DFT results

Crystal & Space group & System & Theory & Remark & ⁴⁷Ti quadrupolar coupling constant [MHz] \\
\hline
anatase TiO2 & I41/amd & Co on Ti's site, charge 0, spin 1/2, about C2v symmetry, nucleus: Ti with 6 O at 1.94 to 1.96 Å, 3.74 Å from the atom with the most spin, mean of 2 alike & PBEsol on HSE06 geometries & not checked against measurements; a lower, rearranged state exists & 10.8 \\
m-zirconium(IV) oxide & - & (Ti$_{\mathrm{Zr}}$–N$_{\mathrm{O}}$) defect complex, charge +2, spin 1/2, on the O site with 3 Zr at a mean 2.09 Å, about C1 symmetry, nucleus: Ti with 6 O at 1.92 to 2.28 Å and 1 N at 2.02 Å, part of the defect, 2.02 Å from the atom with the most spin & r2SCAN on HSE06 geometries & not checked against measurements & -40.1 \\
wurtzite aluminium nitride & - & (Ti$_{\mathrm{Al}}$–Ga$_{\mathrm{Al}}$) defect complex, charge 0, spin 1/2, about C1 symmetry, nucleus: Ti with 4 N at 1.96 to 2.05 Å, part of the defect and with the most spin & DD-PBE0 on HSE06 geometries & not checked against measurements & -35.7 \\